| Formula | Space group | Case | Method | Remark | Result |
|---|---|---|---|---|---|
| LaZnNiGe$_{2}$(100) surface | I$\bar{4}$m2, #119 | 6.2 Å slab | DFT-LDA | doubtful | mean density of states in a window of roughly ±0.2 eV centred on E$_{F}$ 0.639 states/eV per atom |
| ZrCu$_{2}$Ga | Fm$\bar{3}$m, #225 | - | GGA-PBEsol | - | mean density of states in a window of roughly ±0.2 eV centred on E$_{F}$ 0.294 states/eV per atom; mean Fermi velocity ⟨v$_{F}$⟩ 7.504 10⁵ m/s; G$_{Hill}$ 41.12 GPa; VRH Young's modulus 112.7 GPa; single-crystal elastic constant C11 177.1 GPa; single-crystal elastic constant C12 127.9 GPa |
| BaAg$_{2}$InSe$_{4}$ | I$\bar{4}$2m, #121 | - | HISS | - | mean density of states in a window of roughly ±0.2 eV centred on E$_{F}$ 0.283 states/eV per atom |
| SrGaN | P4/nmm | (100) surface, 7.5 Å film | mBEEF | - | mean density of states in a window of roughly ±0.2 eV centred on E$_{F}$ 0.291 states/eV per atom |
| MgAgBi | - | (110) thin film, t ≈ 12 Å, outermost Ag atoms replaced with Cu | r²SCAN | - | mean density of states in a window of roughly ±0.2 eV centred on E$_{F}$ 0.100 states/eV per atom |
| TiOCl | Pmmn | - | DFT-LDA | - | mean density of states in a window of roughly ±0.2 eV centred on E$_{F}$ 0.513 states/eV per atom |
| Au$_{6}$Ag$_{2}$Ge(010) surface | Cmmm, #65 | 21.1 Å slab | r²SCAN+SOC | - | mean density of states in a window of roughly ±0.2 eV centred on E$_{F}$ 0.363 states/eV per atom |
| InAlAsSb(100) surface | Pmmn, #59 | 7.5 Å slab | r²SCAN | doubtful | mean density of states in a window of roughly ±0.2 eV centred on E$_{F}$ 0.417 states/eV per atom |
| Hf$_{3}$MnN(110) surface | Cmcm, #63 | 12.4 Å slab | GGA-PBEsol | - | mean density of states in a window of roughly ±0.2 eV centred on E$_{F}$ 0.803 states/eV per atom; spin polarisation in the vicinity of the Fermi level -2.88 %; largest local magnetic moment (spin contribution) 2.994 μB |
| Pd$_{4}$Au$_{3}$Al(100) surface | I4/mmm, #139 | 10.2 Å slab | GGA-PBEsol | - | mean density of states in a window of roughly ±0.2 eV centred on E$_{F}$ 0.343 states/eV per atom |
| ScHfIr2 | - | (100) film, about 9 Å thick ({110} on the underlying cubic axes) | DFT-LDA | - | mean density of states in a window of roughly ±0.2 eV centred on E$_{F}$ 0.594 states/eV per atom |
| Ag8Cu | R-3 | (0001) surface, 13.8 Å film | HISS | - | mean density of states in a window of roughly ±0.2 eV centred on E$_{F}$ 0.271 states/eV per atom |